Calculated properties

* Li3Fe5O12 (R3): r2SCAN+U density 4.25 g/cm³, energy above competing phases 137 meV/atom, states at Fermi level 0.25 per eV per atom
* CuBS2 (I-42d, tetragonal): r2SCAN+rVV10 volume 13.9 Å³/atom
* HoPt4Au2Tl (I4/mmm): vdW-DF3-opt2 density 18.30 g/cm³, energy above competing phases 84 meV/atom, states at Fermi level 0.11 per eV per atom
* K3Ag2O4 (Cmcm): r²SCAN magnetic moment 0.00 μB/atom